Simulation summary

With r²SCAN+SOC, we obtain for NbIrCuAl (F-43m) (remark: doubtful: the gap is so narrow that the bands may be crossed or inverted) a calculated band gap Eg of 0.10 eV.
With PET-OMat-S (machine-learned potential), we obtain for Sc3Ag2 (P-3m1) (remark: without LO-TO splitting) a highest-frequency Γ mode without LO–TO splitting of 199 cm^-1.
With DFT (r2SCAN), we obtain for TiTaWAl (F-43m) an incompressibility of 190 GPa.
With rVV10, we obtain for CoPtSe4 (P2/m) (+3% uniaxial strain along [010], other dimensions held) a DOS near EF (about ±0.2 eV) of 0.378 states/eV per atom, an energy relative to the unstrained structure of 8.262 meV/atom and a uniaxial stress (tension positive) of 4.275 GPa.
With DFT (r2SCAN), we obtain for MgZnO2 (I41/amd) (on the lattice of MgNiO2) an average nearest-neighbor distance of 2.069 Å and a ⟨dNN⟩ (Zn site, 6-fold coordination) of 2.106 Å.
With PET-OMAD-S (machine-learned potential), we obtain for LiPN2 (I-42d) a G_Hill of 98.83 GPa, an aggregate Young's modulus Y (VRH) of 237.8 GPa, an elastic tensor component C11 of 257.6 GPa, an elastic tensor component C12 of 16.97 GPa, an elastic tensor component C13 of 113.4 GPa and an elastic tensor component C33 of 208.1 GPa.
With hybrid DFT (HSE06), we obtain for In2Al2NP3 (Pmm2) (+3% uniaxial strain along [010], other dimensions held) a lowest zone-centre optic mode frequency (negative when imaginary) of 73.39 cm^-1.
Calculations on Ga2SiS (I-42d) (+1% uniaxial strain along [100]) with DFT (PBEsol) (remark: without LO-TO splitting) yield a highest-frequency Γ mode without LO–TO splitting of 400 cm^-1.
With GFN1-xTB (tight binding), we obtain for InGa2P3 (I-4m2) (+1.2% biaxial strain in the (001) plane) a lowest zone-centre optic mode frequency (negative when imaginary) of 68.36 cm^-1.
Calculations on AuAl (P213) (on the lattice of PdAl) with hybrid DFT (HSE06) yield a DOS near EF (about ±0.2 eV) of 0.167 states/eV per atom.
Calculations on Al2NP (Pmc2_1) (-4.5% uniaxial strain along [010], other dimensions held) with hybrid DFT (HSE06) yield a calculated Eg^dir of 1.819 eV.
Calculations on Zn6S5Se (C222) with DFT (r2SCAN) yield a formation energy of -0.97 eV per atom.
With GW (G0W0 from HSE06), we obtain for SrHfO3 (strontium hafnate) (Cmcm) a calculated band gap Eg of 5.09 eV. In the lab, SrHfO3 (cubic perovskite, Pm-3m) shows a band gap of 6.1 eV.
With BEEF-vdW, we obtain for W5Mo4 (C2/m) a DOS near EF (about ±0.2 eV) of 0.510 states/eV per atom.
Calculations on ZrNi4In (F-43m) with DFT (r2SCAN) yield an electron-phonon resistivity at 300 K of 44.6 μΩ-cm.
With HISS, we obtain for YZrZn2 (Amm2) a volume of 21.2 Å^3/atom.
Calculations on V4C2SSe (P-6m2) with vdW-DF2 yield a DOS near EF (about ±0.2 eV) of 0.783 states/eV per atom.
With DFT (PBEsol), we obtain for InGaAsSb (P4mm) a DOS near EF (about ±0.2 eV) of 0.362 states/eV per atom, a mean Fermi velocity ⟨vF⟩ of 8.315 10⁵ m/s, a Drude plasma energy ħω_p averaged over directions of 5.704 eV, a free-carrier plasma energy in the ab plane of 6.760 eV, a c-axis Drude plasma frequency of 2.496 eV and an orientation-averaged ρλ product of 14.39 10⁻¹⁶ Ω m².
Calculations on MgCd3S2Se2 (R3m) (+1% biaxial strain in the (0001) plane) with DFT-LDA yield an energy relative to the unstrained structure of 1.607 meV/atom and a half-trace of the in-plane stress tensor (compression negative) of 1.298 GPa.
Calculations on ordered Mg0.2Cd0.8Se (I-4) (on the lattice of MgCd4S5) with B3LYP yield a calculated band gap Eg of 2.56 eV.
Calculations on MnFeTe2 (P-4m2) with rVV10 (remark: doubtful: the cells may be in different spin or electronic states, so their differences needn't come from the stated change) yield a lowest zone-centre optic mode frequency (negative when imaginary) of 81.95 cm^-1.
With PET-MAD-S 1.6 (machine-learned potential), we obtain for ZnSc2GeN4 (Pm) a lowest zone-centre optic mode frequency (negative when imaginary) of 120.1 cm^-1.
Calculations on SrZn5 (P6/mmm) with DFT-LDA yield a formation energy of -0.21 eV per atom.
Calculations on VFeSb (P63/mmc) (+1.5% uniaxial strain along [1-100]) with DFT (r2SCAN) (remark: doubtful: the cells may be in different spin or electronic states, so their differences needn't come from the stated change) yield a magnetization M of 1.22 Bohr magnetons per atom.